Calculated properties

GaAl5P3Sb3 (space group Pmm2), Ge substituting for P (Ge_{P}) (site 2 of 2), substituted fraction x = 1/6 by PBEsol → ΔE_sub 1.58 eV
InGa2 (space group Fd-3m), Pb substituting for In, 1 in 8 by r²SCAN → ΔE_sub 0.03 eV
AgIn5S4Se4 (space group P-42m), N substituting for Se (N_{Se}), substituted fraction x = 1/8 by r²SCAN+D3(BJ)-ATM (remark: doubtful: it includes the strain energy of another functional's geometry) → ΔE_sub 3.11 eV
RuCd2C6N6 (space group P-31m), Se substituting for N (Se_{N}), substituted fraction x = 1/18 by r²SCAN+D3(BJ)-ATM (remark: doubtful: the cell isn't fully relaxed) → ΔE_sub 3.37 eV
ZrSiO4 (space group I41/amd), Pd substituting for Si (Pd_{Si}), substituted fraction x = 1/6 by LDA (remark: doubtful: it includes the strain energy of another functional's geometry) → ΔE_sub 11.11 eV
BaAl (space group R-3m), Ga substituting for Al (Ga_{Al}), substituted fraction x = 1/14 by PBEsol → ΔE_sub -0.49 eV
Zn5Se4Te (space group Cm), Ga substituting for Zn (Ga_{Zn}) (next to 3 Se and 1 Te), substituted fraction x = 1/15 by PBEsol → ΔE_sub 1.22 eV
PbZn3S4 (space group P-43m), Li substituting for Zn, 1 in 12 by r²SCAN+rVV10 → ΔE_sub -1.01 eV